{"compound": "gas-phase reaction BH3(SMe2) → BH3 + Me2S", "method": "a collision-limit estimate on CCSD(T)//PBE0-D3(BJ)", "remark": "not checked against measurements", "upper-bound log10 k(p→∞) at 200 °C, with k in s⁻¹": 6.2, "upper-bound log10 k(p→∞) at 300 °C, with k in s⁻¹": 8.1, "upper-bound log10 k(p→∞) at 400 °C, with k in s⁻¹": 9.4}
{"compound": "gas-phase reaction TeH(SH) → TeH + SH", "method": "a collision-limit estimate on CCSD(T)//PBE0-D3(BJ)", "remark": "not checked against measurements; spin-orbit coupling is treated only roughly", "upper-bound log10 k(p→∞) at 200 °C, with k in s⁻¹": -6.5, "upper-bound log10 k(p→∞) at 300 °C, with k in s⁻¹": -2.6, "upper-bound log10 k(p→∞) at 400 °C, with k in s⁻¹": 0.2}
{"compound": "the gas-phase reaction HfCl3(acac) → HfCl2(acac) + Cl", "system": "acac: acetylacetonato", "method": "a collision-limit estimate on PBE0-D3(BJ)", "remark": "not checked against measurements", "upper-bound log10 k(p→∞) at 200 °C, with k in s⁻¹": -29.0, "upper-bound log10 k(p→∞) at 300 °C, with k in s⁻¹": -21.1, "upper-bound log10 k(p→∞) at 400 °C, with k in s⁻¹": -15.5}
{"compound": "gas-phase reaction AlBr → Al + Br", "method": "a collision-limit estimate on CCSD(T)//PBE0-D3(BJ)", "remark": "not checked against measurements", "upper-bound log10 k(p→∞) at 200 °C, with k in s⁻¹": -32.6, "upper-bound log10 k(p→∞) at 300 °C, with k in s⁻¹": -24.2, "upper-bound log10 k(p→∞) at 400 °C, with k in s⁻¹": -18.4}
{"compound": "the gas-phase reaction ZnMe(iPr) → ZnMe + iPr", "method": "a collision-limit estimate on r2SCAN-D4//PBE0-D3(BJ)", "remark": "not checked against measurements", "upper-bound log10 k(p→∞) at 200 °C, with k in s⁻¹": -7.3, "upper-bound log10 k(p→∞) at 300 °C, with k in s⁻¹": -2.7, "upper-bound log10 k(p→∞) at 400 °C, with k in s⁻¹": 0.5}
{"compound": "gas-phase reaction [Sr(OEt)2]2 → 2 Sr(OEt)2", "method": "a collision-limit estimate on ωB97M(2)//PBE0-D3(BJ)", "remark": "not checked against measurements", "upper-bound log10 k(p→∞) at 200 °C, with k in s⁻¹": -6.8, "upper-bound log10 k(p→∞) at 300 °C, with k in s⁻¹": -2.0, "upper-bound log10 k(p→∞) at 400 °C, with k in s⁻¹": 1.4}
{"compound": "gas-phase reaction YCp2(SiH3) → YCp2 + SiH3", "method": "a collision-limit estimate on ωB97M(2)//PBE0-D3(BJ)", "remark": "not checked against measurements", "upper-bound log10 k(p→∞) at 200 °C, with k in s⁻¹": -12.4, "upper-bound log10 k(p→∞) at 300 °C, with k in s⁻¹": -7.2, "upper-bound log10 k(p→∞) at 400 °C, with k in s⁻¹": -3.6}
{"compound": "gas-phase reaction SiF3Br → SiF3 + Br", "method": "a collision-limit estimate on r2SCAN-D4//PBE0-D3(BJ)", "remark": "not checked against measurements", "upper-bound log10 k(p→∞) at 200 °C, with k in s⁻¹": -27.7, "upper-bound log10 k(p→∞) at 300 °C, with k in s⁻¹": -19.9, "upper-bound log10 k(p→∞) at 400 °C, with k in s⁻¹": -14.5}
{"compound": "gas-phase reaction SnCl2(NMe3) → SnCl2 + NMe3", "method": "a collision-limit estimate on ωB97M-V//PBE0-D3(BJ)", "remark": "not checked against measurements", "upper-bound log10 k(p→∞) at 200 °C, with k in s⁻¹": 6.1, "upper-bound log10 k(p→∞) at 300 °C, with k in s⁻¹": 8.2, "upper-bound log10 k(p→∞) at 400 °C, with k in s⁻¹": 9.7}
{"compound": "gas-phase reaction HfH → Hf + H", "method": "a collision-limit estimate on PBE0-D3(BJ)", "remark": "not checked against measurements; spin-orbit coupling is treated only roughly", "upper-bound log10 k(p→∞) at 200 °C, with k in s⁻¹": -11.2, "upper-bound log10 k(p→∞) at 300 °C, with k in s⁻¹": -6.6, "upper-bound log10 k(p→∞) at 400 °C, with k in s⁻¹": -3.4}
{"compound": "gas-phase reaction GeMe3F → GeMe2F + Me", "method": "a collision-limit estimate on r2SCAN-D4//PBE0-D3(BJ)", "remark": "not checked against measurements", "upper-bound log10 k(p→∞) at 200 °C, with k in s⁻¹": -15.9, "upper-bound log10 k(p→∞) at 300 °C, with k in s⁻¹": -9.8, "upper-bound log10 k(p→∞) at 400 °C, with k in s⁻¹": -5.6}
{"compound": "gas-phase reaction ZnCl(NMe2) → ZnCl + NMe2", "method": "a collision-limit estimate on ωB97M-V//PBE0-D3(BJ)", "remark": "not checked against measurements", "upper-bound log10 k(p→∞) at 200 °C, with k in s⁻¹": -11.8, "upper-bound log10 k(p→∞) at 300 °C, with k in s⁻¹": -6.5, "upper-bound log10 k(p→∞) at 400 °C, with k in s⁻¹": -2.8}
{"compound": "gas-phase reaction Hf(SMe)4 → Hf(SMe)3 + SMe", "method": "a collision-limit estimate on ωB97M(2)//PBE0-D3(BJ)", "remark": "not checked against measurements", "upper-bound log10 k(p→∞) at 200 °C, with k in s⁻¹": -24.0, "upper-bound log10 k(p→∞) at 300 °C, with k in s⁻¹": -16.4, "upper-bound log10 k(p→∞) at 400 °C, with k in s⁻¹": -11.1}
{"compound": "gas-phase reaction AgCl(NH3) → AgCl + NH3", "method": "a collision-limit estimate on r2SCAN-D4//PBE0-D3(BJ)", "remark": "not checked against measurements", "upper-bound log10 k(p→∞) at 200 °C, with k in s⁻¹": 2.4, "upper-bound log10 k(p→∞) at 300 °C, with k in s⁻¹": 4.9, "upper-bound log10 k(p→∞) at 400 °C, with k in s⁻¹": 6.7}
{"compound": "gas-phase reaction Ti(OMe)4(NH2Me) → Ti(OMe)4 + MeNH2", "method": "a collision-limit estimate on ωB97M(2)//PBE0-D3(BJ)", "remark": "not checked against measurements", "upper-bound log10 k(p→∞) at 200 °C, with k in s⁻¹": 12.3}
{"compound": "gas-phase reaction Ru(CO)4(thf) → Ru(CO)4 + THF", "system": "thf: tetrahydrofuran", "method": "a collision-limit estimate on PBE0-D3(BJ)", "remark": "not checked against measurements; at the collision or kT/h limit", "upper-bound log10 k(p→∞) at 300 °C, with k in s⁻¹": 13.1}
{"compound": "the gas-phase reaction [WCl5]2 → 2 WCl5", "method": "a collision-limit estimate on ωB97M-V//PBE0-D3(BJ)", "remark": "not checked against measurements; a ground state's spin is unsure; spin-orbit coupling is treated only roughly; at the collision or kT/h limit", "upper-bound log10 k(p→∞) at 400 °C, with k in s⁻¹": 13.1}
{"compound": "the gas-phase reaction LiBr → Li + Br", "method": "a collision-limit estimate on PBE0-D3(BJ)", "remark": "not checked against measurements", "upper-bound log10 k(p→∞) at 200 °C, with k in s⁻¹": -28.8, "upper-bound log10 k(p→∞) at 300 °C, with k in s⁻¹": -21.2, "upper-bound log10 k(p→∞) at 400 °C, with k in s⁻¹": -15.8}
{"compound": "gas-phase reaction [ZnHF]2 → 2 ZnHF", "method": "a collision-limit estimate on ωB97M(2)//PBE0-D3(BJ)", "remark": "not checked against measurements", "upper-bound log10 k(p→∞) at 200 °C, with k in s⁻¹": 3.0, "upper-bound log10 k(p→∞) at 300 °C, with k in s⁻¹": 5.3, "upper-bound log10 k(p→∞) at 400 °C, with k in s⁻¹": 6.9}
{"compound": "gas-phase reaction [MoOF4]2 → 2 MoOF4", "method": "a collision-limit estimate on r2SCAN-D4//PBE0-D3(BJ)", "remark": "not checked against measurements; at the collision or kT/h limit", "upper-bound log10 k(p→∞) at 300 °C, with k in s⁻¹": 13.1, "upper-bound log10 k(p→∞) at 400 °C, with k in s⁻¹": 13.1}
{"compound": "gas-phase reaction MnBr → Mn + Br", "method": "a collision-limit estimate on ωB97M(2)//PBE0-D3(BJ)", "remark": "not checked against measurements", "upper-bound log10 k(p→∞) at 200 °C, with k in s⁻¹": -18.2, "upper-bound log10 k(p→∞) at 300 °C, with k in s⁻¹": -12.6, "upper-bound log10 k(p→∞) at 400 °C, with k in s⁻¹": -8.6}
{"compound": "gas-phase reaction Si(tBu)4 → Si(tBu)3 + tBu", "method": "a collision-limit estimate on ωB97M(2)//PBE0-D3(BJ)", "remark": "not checked against measurements", "upper-bound log10 k(p→∞) at 200 °C, with k in s⁻¹": -10.1, "upper-bound log10 k(p→∞) at 300 °C, with k in s⁻¹": -4.5, "upper-bound log10 k(p→∞) at 400 °C, with k in s⁻¹": -0.5}
{"compound": "gas-phase reaction Sc(acnac)3 → Sc(acnac)2 + acnac", "system": "acnac: 4-methylamino-3-penten-2-onato", "method": "a collision-limit estimate on ωB97M-V//PBE0-D3(BJ)", "remark": "not checked against measurements; the functionals disagree widely", "upper-bound log10 k(p→∞) at 200 °C, with k in s⁻¹": -30.4, "upper-bound log10 k(p→∞) at 300 °C, with k in s⁻¹": -21.3, "upper-bound log10 k(p→∞) at 400 °C, with k in s⁻¹": -14.9}
{"compound": "gas-phase reaction HfCp(OiPr)3 → HfCp(OiPr)2 + OiPr", "method": "a collision-limit estimate on PBE0-D3(BJ)", "remark": "not checked against measurements", "upper-bound log10 k(p→∞) at 200 °C, with k in s⁻¹": -29.7, "upper-bound log10 k(p→∞) at 300 °C, with k in s⁻¹": -20.9, "upper-bound log10 k(p→∞) at 400 °C, with k in s⁻¹": -14.7}
{"compound": "gas-phase reaction [ZnH(NEt2)]2 → 2 ZnH(NEt2)", "method": "a collision-limit estimate on CCSD(T)//PBE0-D3(BJ)", "remark": "not checked against measurements", "upper-bound log10 k(p→∞) at 200 °C, with k in s⁻¹": 2.1, "upper-bound log10 k(p→∞) at 300 °C, with k in s⁻¹": 5.1, "upper-bound log10 k(p→∞) at 400 °C, with k in s⁻¹": 7.1}
{"compound": "gas-phase reaction Co(CO)2(NO)(thf) → Co(CO)2(NO) + THF", "system": "thf: tetrahydrofuran", "method": "a collision-limit estimate on PBE0-D3(BJ)", "remark": "not checked against measurements", "upper-bound log10 k(p→∞) at 200 °C, with k in s⁻¹": 10.8, "upper-bound log10 k(p→∞) at 300 °C, with k in s⁻¹": 12.2, "upper-bound log10 k(p→∞) at 400 °C, with k in s⁻¹": 13.1}
{"compound": "gas-phase reaction SiMe3(NSi2H6) → SiMe3 + NSi2H6", "system": "NSi2H6: disilylamido", "method": "a collision-limit estimate on CCSD(T)//PBE0-D3(BJ)", "remark": "not checked against measurements", "upper-bound log10 k(p→∞) at 200 °C, with k in s⁻¹": -33.9, "upper-bound log10 k(p→∞) at 300 °C, with k in s⁻¹": -24.6, "upper-bound log10 k(p→∞) at 400 °C, with k in s⁻¹": -18.0}
{"compound": "gas-phase reaction InBr3(PH3) → InBr3 + PH3", "method": "a collision-limit estimate on PBE0-D3(BJ)", "remark": "not checked against measurements", "upper-bound log10 k(p→∞) at 200 °C, with k in s⁻¹": 9.7, "upper-bound log10 k(p→∞) at 300 °C, with k in s⁻¹": 11.0, "upper-bound log10 k(p→∞) at 400 °C, with k in s⁻¹": 11.9}
{"compound": "gas-phase reaction Pb(OH)4 → Pb(OH)3 + OH", "method": "a collision-limit estimate on r2SCAN-D4//PBE0-D3(BJ)", "remark": "not checked against measurements", "upper-bound log10 k(p→∞) at 200 °C, with k in s⁻¹": -6.5, "upper-bound log10 k(p→∞) at 300 °C, with k in s⁻¹": -2.2, "upper-bound log10 k(p→∞) at 400 °C, with k in s⁻¹": 0.8}
{"compound": "the gas-phase reaction PMe2(NHtBu) → PMe2 + NHtBu", "method": "a collision-limit estimate on ωB97M-V//PBE0-D3(BJ)", "remark": "not checked against measurements", "upper-bound log10 k(p→∞) at 200 °C, with k in s⁻¹": -15.6, "upper-bound log10 k(p→∞) at 300 °C, with k in s⁻¹": -9.4, "upper-bound log10 k(p→∞) at 400 °C, with k in s⁻¹": -5.0}
{"compound": "gas-phase reaction Zr(NMe2)3(NSi2H6) → Zr(NMe2)3 + NSi2H6", "system": "NSi2H6: disilylamido", "method": "a collision-limit estimate on PBE0-D3(BJ)", "remark": "not checked against measurements", "upper-bound log10 k(p→∞) at 200 °C, with k in s⁻¹": -30.4, "upper-bound log10 k(p→∞) at 300 °C, with k in s⁻¹": -21.7, "upper-bound log10 k(p→∞) at 400 °C, with k in s⁻¹": -15.6}
{"compound": "the gas-phase reaction SiMe3(OMe) → SiMe3 + OMe", "method": "a collision-limit estimate on ωB97M-V//PBE0-D3(BJ)", "remark": "not checked against measurements", "upper-bound log10 k(p→∞) at 200 °C, with k in s⁻¹": -35.6, "upper-bound log10 k(p→∞) at 300 °C, with k in s⁻¹": -26.2, "upper-bound log10 k(p→∞) at 400 °C, with k in s⁻¹": -19.5}